| crystal | space group | method | incompressibility [GPa] |
|---|---|---|---|
| SrCa6Ag2 | C2/m | r2SCAN | 21 |
| Er2SiO5 | P21/c | r2SCAN | 147 |
| C4H14Cl2N2S2Te | P-1, no. 2 | r2SCAN+rVV10 | 12 |
| ordered Mg2RuGe0.5Si0.5 | P-6m2, no. 187 | r2SCAN | 98 |